Simulation summary

Q: What does r2SCAN+rVV10 give for a substrate-free HfO2 film 8 cation layers thick, cut parallel to the (110) plane of the monoclinic P21/c crystal (each surface carrying 3 added HCl per 38 Å²) (remark: the same calculation in HSE06 missed its lab check; some molecules are loosely bound and turn easily; sensitive to the arrangement of H; the k-mesh can miss a band edge)?
A: The ionisation energy (from the bulk band edge, face with the higher vacuum level) is 8.81 eV and the ionisation energy (from the bulk band edge, face with the lower vacuum level) is 8.77 eV.

Q: What does HSE06 on r2SCAN+rVV10 geometries give for a freestanding (100)-oriented antipolar Pbca ZrO2 thin film with a thickness of 6 cation layers (clean slab, indexed to a 10.1 × 5.3 × 5.1 Å bulk cell) (remark: not checked against measurements; the k-mesh can miss a band edge)?
A: The ionisation energy (mean of both faces) is 8.11 eV, the electron affinity (mean of both faces) is 2.95 eV and the calculated band gap (counting any surface states) is 5.17 eV.

Q: What does one-shot HSE06 on r2SCAN+rVV10 orbitals and geometries give for a free-standing (010) film of 8 cation layers cut from polar orthorhombic (Pca21) Hf0.5Zr0.5O2 (polar axis c, Hf and Zr in alternate planes, in-plane lattice relaxed, with areas as cut, bare) (remark: not checked against measurements; the k-mesh can miss a band edge)?
A: The ionisation energy (mean of both faces) is 8.18 eV, the electron affinity (mean of both faces) is 2.84 eV and the calculated band gap (counting any surface states) is 5.34 eV.